Crystal & Case & Method & Remark & Ti 2p3/2 binding energy (referenced to the Fermi level, calibrated to one measured line) [eV] \\
\hline
clean TiN(100) & surface Ti atom (bonded to 5 N, and to N of the adsorbate; 0.1 Å below the adsorbate-free surface's top heavy atom; one of 2 alike) beside intact adsorbed N2H4, coverage 0.86 per nm² & PBEsol ΔSCF on r²SCAN+rVV10 geometries & its lab check passed, but had no case like this; its calibration, in a metal, may not carry over; the hole is probably overscreened in this small cell & 454.86 \\
pristine (001) facet of C54-type TiSi$_{2}$ & surface Ti atom (bonded to 8 Si; 0.1 Å below the surface's top heavy atom; one of 8 alike) & RPBE ΔSCF on r²SCAN+rVV10 geometries & its lab check passed, but had no case like this; the thin slab distorts; the surface is metastable, as it has a lower form; its calibration, in a metal, may not carry over & 453.75 \\